Calculated properties

Task: estimate the BEEF-vdW result for CaO3Pd (P63/mmc).
Answer: hole effective mass mh* harmonically averaged over directions 2.220 m_0

Task: estimate the LAK result for Sr2CdZnO2Se2 (P3m1).
Answer: hole effective mass mh* harmonically averaged over directions 0.539 m_0